First-principles data

r2SCAN+rVV10 run on HgN2I2 (C2/m) finished: formation enthalpy = -0.2 eV atom⁻¹
DFT-r2SCAN run on Hf₂ON₂ (P1) finished: shortest Hf–N bond length = 2.05 Å, shortest Hf–O bond length = 2.12 Å
r2SCAN+rVV10 run on Rb2SeCl6 (Fm-3m) finished: E(VB) − E(VB−1) = 0.33 eV
DFT-r2SCAN run on ordered Ga₀.₅Al₁.₅O₃ (R3̄) finished: mean Ga Bader volume = 6.8 Å3, mean Al Bader volume = 3.2 Å3, mean O Bader volume = 11.9 Å3
DFT-r2SCAN run on Mn₂Pd₅Au₅ (C2/m) finished: rigidity modulus = 49.1 GPa, modulus of elasticity = 134 GPa, Poisson's ratio ν = 0.36, density = 14.1 g/cm^3, K = 159 GPa, universal anisotropy index A^U = 0.74
DFT-r2SCAN run on CoNi₄Ir (P1̄) finished: N(EF) including spin-orbit coupling = 0.84 per eV per atom, E_coh (SOC) = 4.88 eV atom⁻¹
DFT-r2SCAN run on Li8Hg2In (R-3m) finished: ε′(633 nm) = -13, imaginary dielectric function ε2(633 nm) = 3.7
r2SCAN+rVV10 run on C₈H₂₀Br₄N₂Pb (P2₁/c) finished: N 2p orbital occupancy per atom = 3.9, normalized first moment of the occupied N 2p projected density of states about the VBM = -8.36 eV, H 1s orbital occupancy per atom = 0.6, normalized first moment of the occupied H 1s projected density of states about the VBM = -5.82 eV, Pb 6s orbital occupancy per atom = 2.0, normalized first moment of the occupied Pb 6s projected density of states about the VBM = -6.71 eV
DFT-r2SCAN run on W₇Cr (R3̄m) finished: shortest W–Cr bond length = 2.68 Å
r2SCAN+rVV10 run on C9H8N4 (P21) finished: E(VB) − E(VB−1) = 0.00 eV
DFT-r2SCAN run on ScAuGa (P6̄m2) finished: B0 = 111 GPa
r2SCAN+U run on Ca(VO)₂(PO₄)₂ (Fdd2) finished: Pugh's ratio B/G = 1.67, speed of longitudinal sound waves = 7.82 km s⁻¹, shear sound velocity = 4.51 km s⁻¹, Debye sound velocity vD = 5.01 km s⁻¹, Debye temperature θD = 668 K, minimum lattice thermal conductivity κ_min = 1.9 W m⁻¹ K⁻¹